Formula  System  Theory  Remark  Result
an O vacancy with 2 N in place of 2 O beside it near the interface of amorphous HfO2 on amorphous InGaZn4O7  0.6 Å into the amorphous InGaZn4O7 from interface 1  TASK  one site in one model; a metastable level in HSE06; the glass itself may hold the carrier; the same calculation in HSE06 missed its lab check  defect level (-1/-2) above E<sub>V</sub> of a-InGaZn<sub>4</sub>O<sub>7</sub> 2.03 eV
interstitial hydrogen near the interface between amorphous Al<sub>2</sub>O<sub>3</sub> and the underlying amorphous InGaZn<sub>4</sub>O<sub>7</sub>  on the a-InGaZn<sub>4</sub>O<sub>7</sub> side, 3.9 Å from interface 2, bonds: 1 O at charge +1, 1 In and 1 Zn at charge -1  r²SCAN  one site in one model; a metastable level in HSE06; the glass itself may hold the carrier; its depth differs with its charge; the same calculation in HSE06 missed its lab check  defect level (0/-1) above E<sub>V</sub> of a-InGaZn<sub>4</sub>O<sub>7</sub> 0.49 eV